DFT results

AMSET without the carriers' screening of phonons (r2SCAN's bands fitted to HSE06's, with spin-orbit coupling) run on KBaSb [P-62m] finished: μ_h (AMSET, 900 K) = 2 cm² V⁻¹ s⁻¹, AMSET-calculated p-type power factor maximized over carrier concentration at 900 K = 2.0 μW/(cm K²), AMSET thermopower at 900 K for 10¹⁹ cm⁻³ hole doping = 439 μV K⁻¹, ZT_max (p-type, T = 900 K, κ_ph assumed) = 0.15, AMSET-calculated p-type mobility at 900 K along the axis with the second-highest mobility = 0.0 cm² V⁻¹ s⁻¹, hole POP scattering rate at 900 K (undoped crystal) = 713.6 per ps
AMSET without the carriers' screening of phonons (r2SCAN's bands fitted to HSE06's, with spin-orbit coupling) run on ordered Mg0.8Zn0.2Se [No. 160] finished: μ_h (AMSET, 900 K) = 2 cm² V⁻¹ s⁻¹, AMSET-calculated p-type power factor maximized over carrier concentration at 900 K = 3.7 μW/(cm K²), AMSET thermopower at 900 K for 10¹⁹ cm⁻³ hole doping = 470 μV K⁻¹, ZT_max (p-type, T = 900 K, κ_ph assumed) = 0.24, AMSET-calculated p-type mobility at 900 K along the axis with the second-highest mobility = 3 cm² V⁻¹ s⁻¹, hole POP scattering rate at 900 K (undoped crystal) = 432.9 per ps
AMSET without the carriers' screening of phonons (r2SCAN's bands fitted to HSE06's, with spin-orbit coupling) run on Cu2MgSiS4 [Pmn21] finished: μ_h (AMSET, 900 K) = 4 cm² V⁻¹ s⁻¹, AMSET-calculated p-type power factor maximized over carrier concentration at 900 K = 8.8 μW/(cm K²), AMSET thermopower at 900 K for 10¹⁹ cm⁻³ hole doping = 525 μV K⁻¹, ZT_max (p-type, T = 900 K, κ_ph assumed) = 0.56, AMSET-calculated p-type mobility at 900 K along the axis with the second-highest mobility = 3 cm² V⁻¹ s⁻¹, hole POP scattering rate at 900 K (undoped crystal) = 261.0 per ps
AMSET without the carriers' screening of phonons (r2SCAN's bands fitted to HSE06's, with spin-orbit coupling) run on CdAlSbSe [No. 160] finished: μ_h (AMSET, 900 K) = 29 cm² V⁻¹ s⁻¹, AMSET-calculated p-type power factor maximized over carrier concentration at 900 K = 11.0 μW/(cm K²), AMSET thermopower at 900 K for 10¹⁹ cm⁻³ hole doping = 351 μV K⁻¹, ZT_max (p-type, T = 900 K, κ_ph assumed) = 0.56, AMSET-calculated p-type mobility at 900 K along the axis with the second-highest mobility = 41 cm² V⁻¹ s⁻¹, hole POP scattering rate at 900 K (undoped crystal) = 120.9 per ps
AMSET without the carriers' screening of phonons (r2SCAN's bands fitted to HSE06's, with spin-orbit coupling) run on MgMoN2 [P63/mmc] finished: μ_h (AMSET, 900 K) = 55 cm² V⁻¹ s⁻¹, AMSET-calculated p-type power factor maximized over carrier concentration at 900 K = 15.6 μW/(cm K²), AMSET thermopower at 900 K for 10¹⁹ cm⁻³ hole doping = 333 μV K⁻¹, ZT_max (p-type, T = 900 K, κ_ph assumed) = 0.84, AMSET-calculated p-type mobility at 900 K along the axis with the second-highest mobility = 71 cm² V⁻¹ s⁻¹, hole POP scattering rate at 900 K (undoped crystal) = 68.8 per ps
AMSET without the carriers' screening of phonons (r2SCAN's bands fitted to HSE06's, with spin-orbit coupling) run on hexagonal antiperovskite Ba3SbN finished: μ_h (AMSET, 900 K) = 10 cm² V⁻¹ s⁻¹, AMSET-calculated p-type power factor maximized over carrier concentration at 900 K = 4.3 μW/(cm K²), AMSET thermopower at 900 K for 10¹⁹ cm⁻³ hole doping = 348 μV K⁻¹, ZT_max (p-type, T = 900 K, κ_ph assumed) = 0.31, AMSET-calculated p-type mobility at 900 K along the axis with the second-highest mobility = 10 cm² V⁻¹ s⁻¹, hole POP scattering rate at 900 K (undoped crystal) = 328.3 per ps